DFT results

compound, system, functional, remark, C_Q(¹⁷O) [MHz]
a-InGaZnO₄ (cooling rate 3 K/ps), "O atom (bonded to 2 Ga and 1 Zn; 2.79 Å from the defect) at an O vacancy holding two H (charge 0; as two H on metals; the missing O was bonded to 1 In, 1 Ga and 2 Zn; nearest metals Ga at 1.9 Å, Zn at 2.2 Å, In at 2.4 Å, Zn at 2.5 Å and Ga at 3.5 Å)", LAK on r²SCAN geometries, such values missed their lab check; a learned potential made the glass, 4.31